First-principles data

DFT (r2SCAN) predicts that hexagonal perovskite Ba$_{3}$MgIr$_{2}$O$_{9}$ has a formation energy of -2.15 eV per atom. DFT (r2SCAN) gives Co$_{3}$Ir in Pm$\bar{3}$m a density of 12.71 g/cm³, an energy above competing phases of 18 meV/atom, a cohesive energy of 5.31 eV/atom and a states at Fermi level of 0.80 per eV per atom. DFT (r2SCAN) gives CaTiO3 in R-3 a density of 3.74 g/cm³, an energy above competing phases of 48 meV/atom and a cohesive energy of 6.45 eV/atom. As measured, CaTiO3 (perovskite, Pnma) has a density of 4 g/cm³ (specific gravity). DFT (r2SCAN) predicts that Mn$_{3}$Ni in P$\bar{4}$m2 (remark: the magnetic order is undecided) has a largest atomic moment of 3.64 μB, a magnetisation of 0.00 T, a size of the spin polarisation at Fermi level of 0.00 % and a lead of parallel spins over the best other order of -218 meV per magnetic atom. DFT (r2SCAN) predicts that a dilute Mn solute in Y20MnSi11 in Amm2 has a heat of solution of the dopant of 0.54 eV, a heat of solution of the dopant at saturation of 0.67 eV, a change of volume by one atom of the dopant of 3.6 Å³ and a binding energy of the dopant with a vacancy of 0.01 eV. r2SCAN+rVV10 gives interstitial Si in Sc6Sb5Te in C2/m a binding energy of one added Si atom of -3.05 eV, a volume that one added Si atom takes up of 21.2 Å³ and a change of the cell's net moment with one Si atom added of 0.00 μB. r2SCAN+rVV10 predicts that the (110) surface of In2Si2O7 in C2/m has a semilocal electron affinity of 4.23 eV and a semilocal ionisation energy of 7.86 eV. DFT (PBEsol) predicts that HfCoP in Pnma has a mean surface energy of the equilibrium shape of 2.365 J/m², a share of the equilibrium shape on its main form of face of 30 %, a flatness of the equilibrium shape of 1.04, an elongation of the equilibrium shape of 1.02, a sphericity of the equilibrium shape of 0.95 and a formation energy of a 5 nm particle of -0.987 eV per atom. r2SCAN+rVV10, against HSE06's band edges predicts that a zinc interstitial in MgBeTe$_{2}$ in I$\bar{4}$2d has a defect's donor level, below the conduction-band bottom of 1.45 eV and a defect's deepest level, from the nearer band edge of 1.40 eV. DFT (r2SCAN) gives the Sc$_{2}$Ge$_{3}$O$_{9}$ (10$\bar{1}$0) surface in P6$_{3}$/mcm an adsorption energy of H2O of -0.94 eV. hybrid DFT (HSE06) gives ZnAl$_{4}$As$_{4}$Se in R3m a calculated least direct gap of 2.53 eV. r2SCAN+U gives Ni$_{16}$HfSi$_{15}$O$_{48}$ in P1 a shear modulus of 63 GPa and a Young's modulus of 159 GPa. r2SCAN+rVV10 predicts that La$_{2}$AuSb$_{4}$ in P$\bar{4}$m2 has a density of 7.91 g/cm³, an energy above competing phases of 22 meV/atom, a cohesive energy of 4.29 eV/atom and a states at Fermi level of 0.43 per eV per atom. DFT (r2SCAN) gives the (20-3) surface of Sr4Ti5Si4O22 in C2/m (remark: may be polar) a surface energy of 1.19 J/m². DFT (r2SCAN) gives the LaGe$_{2}$ (10$\bar{1}$1) surface in P6/mmm a surface energy of 0.54 J/m². RPBE predicts that the Bi$_{2}$InTe$_{4}$ (0001) surface in R$\bar{3}$m has an adsorption energy of CO by RPBE of -0.01 eV. DFT (r2SCAN) gives fluorite ZrO$_{2}$ a bulk modulus of 257 GPa. Experiment gives ZrO2 (cubic, Fm-3m) a bulk modulus of 239 GPa (film, nanostructure, nanocrystalline, 5-10 nm grains, stabilizer-free, derived from indentation, nanoindentation). r2SCAN+rVV10 gives the Sc$_{8}$C$_{5}$ (3 1 $\bar{2}$) surface in C2/m a work function of 3.14 eV. r2SCAN+rVV10 predicts that the (11-1) surface of Ba3SrRu2O9 in C2/c (remark: may be polar) has a surface energy of 1.14 J/m². DFT (PBEsol) gives CaCuAs2O7 in P21/c a formation energy of -1.56 eV per atom. DFT (PBEsol) gives the CuPt$_{5}$S$_{8}$ (1 1 1) surface in F$\bar{4}$3m (same facet, different termination) a surface energy of 0.70 J/m². DFT (r2SCAN) gives Hf$_{2}$Nb$_{3}$Si$_{4}$ in P2$_{1}$/c a volume of 16.4 Å³ per atom. r2SCAN+rVV10, for its lowest face gives CsNa$_{5}$Te$_{3}$ in Cmcm a surface energy of 0.27 J/m² and an ionisation energy of the face of 3.83 eV. DFT (r2SCAN) predicts that orthorhombic perovskite SrZrO$_{3}$ in Pnma has a mean surface energy of the equilibrium shape of 1.30 J/m², a share of the equilibrium shape on its main form of face of 40 %, a flatness of the equilibrium shape of 1, an elongation of the equilibrium shape of 1.02, a sphericity of the equilibrium shape of 0.94 and a formation energy of a 5 nm particle of -3.448 eV per atom. HSE06+D3 gives CdAlSbTe in Pmn21 a volume of 30.5 Å³ per atom. the study of a defect (r2SCAN, against HSE06's band edges) predicts that a fluorine interstitial in 2H-SiC in P6$_{3}$mc has a defect's formation energy in mid-gap, under the growth that favours it of 5.18 eV and an interstitial's formation energy in mid-gap, from its element of 1.10 eV. DFT (r2SCAN) gives the antiperovskite Nd$_{3}$InN (1 1 0) surface in Pm$\bar{3}$m a surface energy of 1.21 J/m². DFT (r2SCAN) predicts that La$_{2}$Ir$_{3}$Ge$_{5}$ in Ibam has a volume of 18.9 Å³ per atom. DFT (r2SCAN) predicts that Pt$_{5}$ZnGa$_{2}$ in Cmmm has a formation energy of -0.59 eV per atom. DFT (r2SCAN) gives the ThSc$_{2}$Fe$_{9}$ (0001) surface in R$\bar{3}$m a surface energy of 1.97 J/m². r2SCAN+rVV10 predicts that a neutral Se vacancy in Rh3InSnSe2 in R-3m (Se-rich) has a formation energy of 2.82 eV. band alignment in G0W0 (on r2SCAN's bands) predicts that the orthorhombic MgGeN$_{2}$ (0 1 0) surface in Pna2$_{1}$ has an electron affinity by G0W0 of 2.41 eV.